Crystal & System & Method & Remark & Result \\
\hline
gaseous InCl2(OtBu) & name: (tert-butoxo)dichloroindium & binary-encounter-Bethe (BEB) theory on Hartree-Fock orbitals with an ωB97M-V threshold & not checked against measurements & ionization rate constant K_iz for Maxwellian electrons at T_e = 2 eV 2.7e-16 m³/s; ionization rate constant K_iz for Maxwellian electrons at T_e = 3 eV 2.8e-15 m³/s; ionization rate constant K_iz for Maxwellian electrons at T_e = 5 eV 2.2e-14 m³/s; ionization rate constant K_iz for Maxwellian electrons at T_e = 10 eV 1.3e-13 m³/s \\
amorphous form of Ga2O3 & Ga atom (bonded to 4 O and 1 H; to 5 O without the defect; 1.86 Å from the defect) at an O vacancy holding one H (charge -1; as H on metal; the missing O was bonded to 4 Ga; nearest metals Ga at 1.9 Å, Ga at 2.1 Å, Ga at 2.2 Å, Ga at 2.3 Å and Ga at 3.2 Å) & LAK on r2SCAN geometries & such values missed their lab check; a learned potential made the glass; metals trap two of the electrons, and in HSE06 such forms are almost never as stable as charge +1; the sign means little, as η is near 1 & ⁷¹Ga quadrupole coupling C_Q (eQV_zz/h) 7.8 MHz \\
dissociation of adsorbed SiCl3F into SiCl2F* and Cl* on Si-terminated Mo5Si3(110) & - & harmonic transition-state theory on rev-vdW-DF2 & this method missed its lab check on barriers & log10 k_fwd (s⁻¹) at 200 °C 6.1; log10 k_fwd (s⁻¹) at 300 °C 7.1; log10 k_fwd (s⁻¹) at 400 °C 7.9; lg(k_rev/s⁻¹) at 300 °C, site-normalised, unit coverages -5.4; log10 γ at 300 °C, γ = reaction probability per gas-surface collision -6.0 \\
hydroxylated monoclinic ZrO2(-111), with 4.5 bridging OH per nm², carrying the product of O-H* + MoO2Cl2 → O-MoO2Cl* + HCl & reaction MoO2Cl* + H2 → MoHOCl(OH)*, 1.33 nm² periodic slab, gas held at 10 Pa & transition-state theory on rev-vdW-DF2//r2SCAN+rVV10 & not checked against measurements; the precursor's own reaction is doubtful; with estimated vibrations & log10[k(250 °C)/s⁻¹] for the adsorbed precursor state reacting -4.5 \\